Calculated properties

Q: What does RPBE give for Sb substituting for Si at the (131) twin boundary in C54 TiSi2 (one solute atom per 0.73 nm², with a the shortest axis and c the longest) (remark: not checked against measurements)?
A: The segregation energy from a substitutional site in bulk TiSi2 (negative if bound) (most stable site) is -0.03 eV.